When MoO2F(ads) → MoO2(ads) + F(ads) on the Mo(321) surface is calculated with harmonic transition-state theory on r²SCAN+rVV10//rev-vdW-DF2 (remark: the same calculation in rev-vdW-DF2 missed its lab check on barriers), the log10 of the forward rate constant in s⁻¹ (200 °C) is 10.4, the log10 of the forward rate constant in s⁻¹ (300 °C) is 10.8, the log10 of the forward rate constant in s⁻¹ (400 °C) is 11.0 and the log10 of the backward rate constant in s⁻¹ (300 °C, per site at unit coverages) is 1.3.

We ran harmonic transition-state theory on RPBE//rev-vdW-DF2 on the reaction AlH2(iPr-amd)* → AlH2* + iPr-amd* on Al/Ni-terminated NiAl(110) (iPr-amd: N,N'-diisopropylacetamidinate) (remark: a much lower path may exist; further bonds break past the saddle) and found that its log10 of the forward rate constant in s⁻¹ (200 °C) is -23.9, its log10 of the forward rate constant in s⁻¹ (300 °C) is -17.6, its log10 of the forward rate constant in s⁻¹ (400 °C) is -13.1, its log10 of the backward rate constant in s⁻¹ (300 °C, per site at unit coverages) is -3.8 and its log10 of the reaction probability per collision from the gas (300 °C) is -26.7.